According to DFT-PBEsol, B3N2P (#119) (under biaxial strain of -0.75% in the (110) plane) has a lowest ω_opt(Γ) (< 0 if imaginary) of 349.2 cm⁻¹.
At the hybrid DFT (HSE06) level, Ca2Co3Pt (R-3m) shows a calculated band-gap energy of 0.00 eV.
At the DFT (LDA) level, FeBa2O3 (#71) shows a calculated band-gap energy of 0.00 eV.
According to DFT-PBEsol, ZnAgPd2 (#123) has an out-of-plane (c-axis) ρλ product of 10.77 10⁻¹⁶ Ω m².
According to DFT (r2SCAN), ordered Sn0.5Ge0.5O2 (#47) (ε_[100] = +1.5%, uniaxial) (remark: without LO-TO splitting) has an ω_max(Γ) of 861 cm⁻¹.
According to PET-MAD-S 1.6 (machine-learned potential), In3AgLa2 (#156) (pressure: 4.5 GPa) has a lowest ω_opt(Γ) (< 0 if imaginary) of 79.13 cm⁻¹.
At the r2SCAN+rVV10 level, Zr3SeTe5 (#156) shows a density of states within about 0.2 eV of the Fermi energy of 0.208 states/eV per atom.
At the hybrid DFT (HSE06) level, MgSrBaB2S6 (#8) (under biaxial strain of +1% in the (100) plane) shows a calculated direct band gap of 2.712 eV.
According to PET-MAD-S 1.6+D3(BJ) (machine-learned potential), MgZnO2 (I41/amd) (-2.25% biaxial strain in the (001) plane) has an E_strained − E_unstrained of 9.459 meV atom⁻¹ and a ⟨σ∥⟩ (tension positive) of -7.524 GPa.
According to MS2, InIrTiMg (#216) has a calculated band-gap energy of 0.85 eV.
At the MACE-MPA-0 (machine-learned potential) level, Y5Si2O12 (#12) (remark: without LO-TO splitting) shows an ω_max(Γ) of 655 cm⁻¹.
According to BLYP, PdRb2F5 (#123) has a density of states within about 0.2 eV of the Fermi energy of 0.068 states/eV per atom.
At the DFT-PBEsol level, LiZrPtGa (F-43m) (+3% biaxial strain in the (001) plane) shows a calculated band-gap energy of 1.30 eV.
At the DFT-PBEsol level, BaOsAsO6 (P312) (remark: not the ground state; doubtful) shows a C44 of 32.14 GPa, a ν (Hill average) of 0.404, a longitudinal sound velocity vl (polycrystalline) of 4.498 km s⁻¹, a vt (polycrystal) of 1.803 km s⁻¹ and a Debye temperature (elastic) of 249.9 K.
According to r2SCAN+D3(BJ), GaAl3P2As2 (#38) (ε_[100] = +1.6%, uniaxial) (remark: without LO-TO splitting) has an ω_max(Γ) of 429 cm⁻¹.
According to DFT (r2SCAN), AgPt4 (#87) (using the Pt4Cu cell parameters) has a calculated band-gap energy of 0.00 eV.